{"compound": "Zr2GeTe", "space_group": "R3m", "method": "r2SCAN", "density [g/cm³]": 7.00, "energy above competing phases [meV/atom]": 23, "cohesive energy [eV/atom]": 5.34, "states at Fermi level [per eV per atom]": 0.10}